tetragonal YScN2 in P4/mmm, applied [001]–[110] shear of +5.4% / r2SCAN meta-GGA / computed band gap 0.3 eV
monoclinic GeSi2 in Cm, (001) biaxial strain, ε = +1.5% / HSE06@PBE / computed band gap 0.8 eV
A15 Mo3Ga, (110) biaxial strain, ε = -1.2% / PET-OMAD-S (machine-learned potential) / strain energy per atom 5.850 meV per atom / ⟨σ∥⟩ (tension positive) -5.316 GPa
SnSiO4 in I41md / optB88-vdW / conduction-band effective mass 0.27 m₀
In4TeSeS2, sheet, +2% uniaxial strain in its plane, at right angles to a shortest lattice vector, other dimensions held / HSE06@PBE / computed Eg (direct) 1.982 eV
orthorhombic SiO2 in Ima2, (001) biaxial strain, ε = +1.6% / WC (remark: doubtful) / hole effective mass mh* harmonically averaged over directions 5.325 m₀
MnCuSb in F-43m, on the lattice of MnPtSb / DFT (PBEsol) / D(E) averaged from about 0.2 eV below to about 0.2 eV above EF 0.473 states/eV per atom / average Fermi velocity 5.677 10⁵ m/s / spin polarization P close to the Fermi level -24.23 % / G_Hill 28.60 GPa / isotropic Young's modulus in the Voigt–Reuss–Hill (VRH) scheme 74.00 GPa / elastic stiffness constant C11 85.19 GPa
TaRuS4 in P21/c, at 15 GPa / r2SCAN meta-GGA / distance from tantalum to the furthest atom in its first coordination sphere 2.440 Å / volumetric strain -8.412 %